- ordered Ga₀.₇₅Al₀.₂₅P (space group Amm2): HSE06@PBE calculated largest eigenvalue gap in the neighborhood of the Fermi level 2.278 eV, calculated ε(lowest unoccupied) − ε(highest occupied) 2.278 eV
- VCr₂Te₄ (space group C2/m), (001)-oriented surface, 6.1 Å thick film: PBE average nearest-neighbor distance 2.561 Å, slab thickness d between the centres of the outermost atoms 4.866 Å, shortest interatomic distance 2.513 Å